Q: What does HSE06 on r2SCAN geometries give for a Zn atom (bonded to 5 O; 3.72 Å from the defect) at an O vacancy (charge 0; the missing O was bonded to 2 In and 1 Zn; nearest metals In at 1.8 Å, Zn at 2.0 Å, In at 2.1 Å, In at 3.5 Å and Ga at 3.5 Å) in amorphous In-Ga-Zn-O (In:Ga:Zn = 4:2:3) (remark: such values missed their lab check; a learned potential made the glass)?
A: The quadrupole coupling C_Q of ⁶⁷Zn is 21.5 MHz.

Task: estimate the PBEsol result for the band of the antisymmetric N-C stretch of CH3 bonded to N (one mode per cell) at the reacting site after the step N-Hf(NH2)(NMe2)2* + NH3 → N-Hf(NH2)2(NMe2)* + HNMe2 (earlier: Hf(NMe2)4 binds at N-H and loses NMe2 as HNMe2, then NH3 replaces the grafted group's NMe2 with NH2, releasing HNMe2) on (0001) surface of β-Si3N4 bearing 6.0 NH2 and 6.0 NH per square nanometer (1.5 nm² supercell) (remark: such values missed their lab check in r2SCAN+rVV10; another conformer than in r2SCAN+rVV10; the product may have lower forms).
Answer: harmonic wavenumber 1181 cm-1

Task: estimate the harmonic transition-state theory on RPBE//rev-vdW-DF2 result for HCO* → CO* + H* on η2-CuAl(001) (Al/Cu-terminated, axis convention b < c < a).
Answer: log10 of the forward rate constant in s⁻¹ (200 °C) 7.6, log10 of the forward rate constant in s⁻¹ (300 °C) 8.7, log10 of the forward rate constant in s⁻¹ (400 °C) 9.5 and log10 of the backward rate constant in s⁻¹ (300 °C, per site at unit coverages) 11.2

Task: estimate the ωB97M-V/SMD//B3LYP-D4 result for the oxidation of the Si-Ge bond of Si(OH)3-GeH3, a molecular model of SiGe, by CH₃C(O)OOH with HF in aqueous solution (1 mol dm⁻³ preassociated etchant, 3 further water molecules treated explicitly, oxidation in more than one elementary step) (remark: this method missed its lab check; the change with temperature is unreliable; ωB97M-V's barriers for Ge and SiGe are far above those from measured etch rates).
Answer: Gibbs energy barrier at 80 °C (largest rise from the reactants or any minimum reached first) 96.6 kJ/mol and log10 of the Eyring rate per bond in s⁻¹ (80 °C, 1 mol/L of preassociated etchant) -1.4

Task: estimate the BEEF-vdW on rev-vdW-DF2 geometries result for an ordered monolayer of the carboxylic acid C5H10O2 (R-COOH → RCOO* + ½ H2, R = butyl) on (111) face of bare nickel (coverage 4.81 molecules nm⁻², 1 per surface cell) (remark: not checked against measurements; uncertain by about 0.2 μB).
Answer: change in the ferromagnetic slab's spin moment on coating 0.2 μB per molecule

Q: What does r²SCAN give for V_N near the SiO2/Si3N4 interface (depth in a-Si3N4 = 1.8 Å, relative to interface 1) (remark: one site in one model; the defect moves or rebonds away from this site; the same calculation in HSE06 missed its lab check)?
A: The transition level above valence band of amorphous Si3N4 (+1/-1) is 1.75 eV.

Task: estimate the CCSD(T)//ωB97X-D3(BJ) result for the gas-phase dissociative electron attachment e⁻ + Ta(NtBu)(OH) → Ta(NtBu)⁻ + OH (remark: not checked against measurements; spin-contaminated).
Answer: thermochemical threshold energy at 0 K 4.63 eV

Task: estimate the RPBE ΔSCF on r2SCAN+rVV10 geometries result for a Cl atom (bonded to Si of the surface; one of 2 alike) of reacted NbCl5 (split into Cl3Nb (on Co and Si) and 2 × Cl (on Si)) on adsorbate-free (111) surface of CoSi2 with Si/Co/Si as its top three atomic layers (at a coverage of 0.91/nm²) (remark: its lab check passed, but had no case like this; other products may be lower).
Answer: core-level Cl 2p3/2 binding energy (from the Fermi level, calibrated to one measured line) 198.26 eV

Task: estimate the HSE06 result for Mg on Al's site in InAl3As4 [P-43m] (an ordered alloy, with the pure elements as reservoirs) (remark: not checked against measurements).
Answer: formation energy with Fermi level in mid gap 0.21 eV, most stable charge with Fermi level in mid gap -1 e, formation energy with Fermi level at valence band top (charge 0) 1.05 eV and formation energy with Fermi level at valence band top (charge -1) 1.29 eV

Q: What does G0W0@ωB97X-D3(BJ)//ωB97X-D3(BJ) give for gaseous InMe(OMe)2 (name: dimethoxo(methyl)indium)?
A: The binding energy of occupied level 1 (counted from the highest, with levels of like energy grouped) is 9.7 eV.

Q: What does LAK on r2SCAN geometries give for a Zn atom (bonded to 4 O; 3.34 Å from the defect) at an O vacancy holding one H (charge +1; as H on metal; the missing O was bonded to 2 Ga and 1 Zn; nearest metals Zn at 1.9 Å, Ga at 2.0 Å, Ga at 3.1 Å, Zn at 3.3 Å and Zn at 3.5 Å) in amorphous Ga-Zn oxide (Ga:Zn = 1:1) (remark: such values missed their lab check; a learned potential made the glass)?
A: The quadrupole coupling C_Q of ⁶⁷Zn is 26.0 MHz.

Q: What does TASK on r2SCAN+rVV10 geometries give for a shorted capacitor of wurtzite AlN (0001) on Pt(111) and under Ti-ended TiN(111) (8 cation planes thick, fcc Pt and rock-salt TiN strained to fit the film, abrupt single-domain model, polarized toward the top interface) (remark: not checked against measurements; an electrode reconstructed)?
A: The out-of-plane electric field in the film (negative if it opposes the polarization) is -5.6 MV/cm.

Q: What does r2SCAN ΔSCF give for the vacancy–yttrium complex (V(O)–Y(La)) in A-lanthanum oxide (charge 0, on the O site with 6 La at 2.73 Å, atom: Y with 6 O at 2.22 to 2.80 Å, part of the defect) (remark: such values missed their lab check, which had only other elements)?
A: The initial-state part of the Y 3d shift (relative to Y on La's site at charge 0) is -0.13 eV.

Task: estimate the HSE06 on r2SCAN geometries result for an In atom (bonded to 6 O; 3.74 Å from the defect) at an O vacancy (charge +2; the missing O was bonded to 3 In; nearest metals In at 2.1 Å, In at 2.2 Å, In at 2.4 Å, In at 2.8 Å and In at 3.3 Å) in amorphous In2O3 (remark: such values missed their lab check, which had only other elements; a learned potential made the glass; the sign means little, as η is near 1).
Answer: quadrupole coupling C_Q of ¹¹⁵In 144 MHz

Task: estimate the harmonic transition-state theory on optB88-vdW//rev-vdW-DF2 result for HCHO(a) → CH2(a) + O(a) on Ru(0001) precovered with 0.6 p-cymene/nm² (1.59 nm² cell, cymene: p-cymene) (remark: the same calculation in rev-vdW-DF2 missed its lab check on clean surfaces' barriers; any barrier to entering the layer is left out).
Answer: log10 of the reaction probability per collision from the gas (300 °C, if the layer doesn't block it) -0.1

Task: estimate the TASK on r2SCAN geometries result for Tl-substituted GaAs (F-43m, Ga-site dopant fraction 6.25%, dopant concentration 1.4×10²¹ cm⁻³) (non-SOC calculation, ordered array of neutral impurities, host at its undoped r2SCAN lattice constants) (remark: not checked against measurements).
Answer: band velocity relative to the undoped band's (corrected for the array's band folding, conduction band, at the level that one electron per dopant would reach) 0.99, spectral weight kept by the unfolded band (conduction band, at the level that one electron per dopant would reach) 82 %, share of the band on Tl (conduction band, at the level that one electron per dopant would reach) 15 % and share of the band on the replaced atom before doping (conduction band, at the level that one electron per dopant would reach) 3.9 %